First-principles data

formula, space group, system, method, remark, result
cubic boron arsenide, F4̄3m, "titanium on the boron site (TiB), spin-polarized, total moment 0 μB at charge state +1 and 1 μB at charge state 0, not the lowest-energy structure but a metastable one at charge state +1", HSE, such values missed their lab check, "Franck–Condon energy E_FC in final charge state +1, from the ground-state geometry of initial charge state 0 0.04 eV; Huang–Rhys factor in charge state +1, starting from the geometry of charge state 0 1.2; effective phonon energy at charge +1, +1/0 configuration coordinate 30 meV; Franck–Condon energy E_FC in final charge state 0, from the ground-state geometry of initial charge state +1 0.04 eV; Huang–Rhys factor in charge state 0, starting from the geometry of charge state +1 1.2; effective phonon energy at charge 0, +1/0 configuration coordinate 30 meV"
a-SiO₂ surface at a coverage of 4.1 OH/nm², -, "band of the symmetric N-C stretch of CH3 bonded to N (mixed with the rock of CH3 bonded to N; Si-N stretch of N bonded to two C and Si; the higher in wavenumber of 2 such; one mode per cell) at the reacting site after the step O-H* + SiMe2(NMe2)2 → O-SiMe(NMe2)2* + CH4, in-plane cell area of 1.5 nm²", rev-vdW-DF2, "such values missed their lab check in r2SCAN+rVV10; one small patch, and a learned potential made the glass; the product may have lower forms", ω_harm 1001 1/cm
gas-phase oxidative addition of CH₄ to Ru(C₆H₆) to form RuH(C₆H₆)(CH₃), -, -, PBE0-D3(BJ)//ωB97X-D3(BJ) (ωB97X-V for some structures), the same calculation in ωB97M-V missed its lab check on transition metals' reaction enthalpies, enthalpy change from reactants to products at 298 K -71.4 kJ mol⁻¹
SiH₂Cl₂* → SiH₂Cl* + Cl* over Si-terminated NbSi₂(101̄2) in the presence of 3.9 N(CH₃)₂ per nm², -, in-plane cell area 1.53 nm², rev-vdW-DF2, "the barrier may be far too high, as the path may not begin at the reactant's lowest pose; the layer rearranges into a higher form than its reference, and a lower one may exist; getting through the layer probably has a higher barrier; the saddle is mainly another motion than the bond's breaking; further bonds break past the saddle", "chlorine-silicon distance in the activated complex (bond being broken) 2.23 angstrom; ν_imag of the transition state (magnitude, slab frozen) 444 1/cm; net charge on the adsorbate at the saddle point (Bader partitioning) -1.14 e; ZPE correction to E_a,fwd -0.13 eV"
Si₂Cl₆* → SiCl₂SiCl₃* + Cl* over Si-terminated Mo₃Si(110) in the presence of 3.0 CO per nm², -, in-plane cell area 1.35 nm², rev-vdW-DF2, this method missed its lab check on clean surfaces' barriers; DFT didn't follow the whole path; it binds differently on the clean surface; the clean surface's value is doubtful, "change in apparent activation energy relative to the clean surface, both measured from the gas phase 0.02 eV"
Al, Fm-3m, Cu on Al's site, PBEsol on r²SCAN geometries, not checked against measurements, solution energy of Cu relative to bulk Cu -0.15 eV
P21/c HfO₂ with S substituting for 6.25% of the anions, -, "variable-cell relaxation to zero stress, Hf₃₂O₆₀S₄ supercell", GGA-PBEsol, not checked against measurements, average high-frequency dielectric constant ε_∞ 5.47
amorphous In-Zn mixed oxide with a molar In-to-Zn ratio of 1:3, -, "Zn atom (bonded to 4 O and 1 H; to 5 O without the defect; 2.16 Å from the defect) at an O vacancy holding one H (charge +1; as H on metal; the missing O was bonded to 1 In and 3 Zn; nearest metals In at 1.8 Å, Zn at 2.1 Å, Zn at 2.2 Å, Zn at 2.2 Å and In at 3.3 Å)", HSE06 on r²SCAN geometries, such values missed their lab check; a learned potential made the glass, ⁶⁷Zn NMR quadrupolar coupling parameter C_Q -18.8 MHz